Computed values

SnTe27Zn26 (Cm, monoclinic) | hybrid DFT (HSE06) | calculated band gap 2.05 eV
Ba2Na6SrTe6 (R-3, rhombohedral) | DFT-PBEsol | density 4.03 g/cm³
B4Mg (Pnma, orthorhombic) | DFT (r2SCAN) | calculated band gap 0.44 eV
GdMg5NaO12Sr5 (P21/m, monoclinic) | DFT (r2SCAN) | bulk modulus 109 GPa
N4Nb3Zr (Pm-3m, cubic) | DFT (r2SCAN) | bulk modulus 307 GPa
Ca2HfO6Si (P21/c, monoclinic), point defect Cu_i | the study of a defect (r2SCAN, against HSE06's band edges) | defect's formation energy in mid-gap, under the growth that favours it 4.75 eV | mid-gap cost of interstitial Cu from its element 4.75 eV
Ni19FeO20 (P-1) | r2SCAN+U | net moment 0.00 μB per atom
BeP4Zn (P41, tetragonal) | DFT (r2SCAN) | net moment 0.00 μB per atom
BaAg35 (P-6m2), dilute Ba solute | DFT (r2SCAN) | heat of solution of the dopant 0.96 eV | heat of solution of the dopant at saturation 2.01 eV | change of volume by one atom of the dopant 25.4 Å³
Al6CaY2 (I41/amd, tetragonal) | DFT (r2SCAN) | energy of formation -0.50 eV per atom
As14Ba14Hg7KNa13Ra7S14 (P3, trigonal) | DFT (r2SCAN) | energy of formation -1.36 eV per atom
SeSi (P21/c, monoclinic) | HSE06+D3 | calculated least direct gap 1.18 eV | calculated band gap with spin-orbit coupling 1.17 eV | density 3.82 g/cm³ | energy above competing phases 44 meV/atom
Ir2LaZn2 (P4/mmm, tetragonal) | DFT (r2SCAN) | net moment 0.00 μB per atom
BiF8IO8Zn6 (20-1) (P2/m, monoclinic) | r2SCAN+rVV10 | semilocal ionisation energy 8.29 eV | semilocal electron affinity 6.96 eV
CaLiMg3N4Y (Pc, monoclinic) | DFT (r2SCAN) | bulk modulus 117 GPa
ZrGeSi2Te6 (R3) | r2SCAN+D4 | net moment 0.00 μB per atom